Computed values

At the HSE06 + SOC level, the GaAsP (6.25% P)/In0.625Ga0.375As0.25P0.75 heterojunction, (001) orientation, at the in-plane lattice constant of GaAs0.9375P0.0625 shows a conduction band step from GaAs0.9375P0.0625 to In0.625Ga0.375As0.25P0.75 of -0.134 eV, a valence band step from In0.625Ga0.375As0.25P0.75 to GaAs0.9375P0.0625 of 0.185 eV, a calculated energy gap of GaAs0.9375P0.0625 of 1.385 eV and a calculated energy gap of In0.625Ga0.375As0.25P0.75 of 1.435 eV.

At the DFT (r2SCAN) level, a Ni3Ga electrode on a-ZrO2 (remark: a learned potential made the glass; this method failed a lab check: effective work function on HfO₂) shows an effective workfunction Φ_eff of 4.278 eV.